Simulation summary

r²SCAN+rVV10 gives calcium copper nitride (CaCuN) in P4/mmm, tetragonal a cell volume per atom of 15.1 Å^3/atom. r²SCAN gives vanadium technetium osmium phosphide (VTcOsP) in I-4, tetragonal a cell volume per atom of 13.1 Å^3/atom.